tetragonal ThNI (thorium nitride iodide) in P4/nmm, native nitrogen interstitial (N_i) by r²SCAN+rVV10 with HSE06 band edges => (-/3-) CTL above the VBM 3.35 eV, (-/3-) CTL below the CBM 0.36 eV
half-Heusler AlLiGe, aluminum-on-germanium antisite defect (Al_Ge) by r²SCAN with HSE06 band edges => (0/-) CTL above the VBM 0.02 eV, (0/-) CTL below the CBM 0.40 eV
monoclinic Hg2Ge2AsP3 in C2, carbon incorporated on the phosphorus sublattice (C_P), 2b (0, 0.27, 0.5) by r²SCAN with HSE06 band edges => (0/-) CTL above the VBM 0.01 eV, (0/-) CTL below the CBM 0.48 eV
C in Fd-3m, Se on C's site by r²SCAN with HSE06 band edges => (2+/+) CTL above the VBM 2.85 eV, (2+/+) CTL below the CBM 2.45 eV, (+/0) CTL above the VBM 3.92 eV, (+/0) CTL below the CBM 1.38 eV, (0/-) CTL above the VBM 4.99 eV, (0/-) CTL below the CBM 0.31 eV
orthorhombic Al2SrSe4 in Cccm, bromine incorporated on the selenium sublattice (Br_Se), at fractional coordinates (0.24, 0.92, 0), position 8l by r²SCAN+rVV10 with HSE06 band edges (remark: further charges may be stable) => (+/-) CTL above the VBM 3.00 eV, (+/-) CTL below the CBM 1.09 eV
triclinic Sn2S3O12 in P-1, hydrogen interstitial (H_i) by DD-RSH-CAM (remark: further charges may be stable) => (+/-) CTL above the VBM 3.85 eV, (+/-) CTL below the CBM 2.55 eV
beta-silicon nitride in P63/m, pair made of the silicon vacancy and carbon incorporated on the silicon sublattice (V_Si–C_Si) by DFT (r2SCAN) (remark: C_Si–v_Si(-4) may not be converged; some electrons of C_Si–v_Si(-6) may be the host's own; C_Si–v_Si(-6) may not be converged; C_Si–v_Si can rearrange into a lower defect) => (4-/6-) CTL above the VBM 4.69 eV
monoclinic Ca6Sb2AsP in P21/c, carbon incorporated on the antimony sublattice (C_Sb) by hybrid DFT (HSE06) => (3+/2+) CTL above the VBM 0.19 eV, (3+/2+) CTL below the CBM 1.51 eV, (0/-) CTL above the VBM 1.01 eV, (0/-) CTL below the CBM 0.68 eV